First-principles data

formula, theory, remark, reaction energy for separately adsorbed reactants and products [eV]
surface reaction CCHO(ads) + O(ads) → CCO(ads) + OH(ads) on Ru(10-11), r²SCAN+rVV10//rev-vdW-DF2, not checked against measurements, 0.32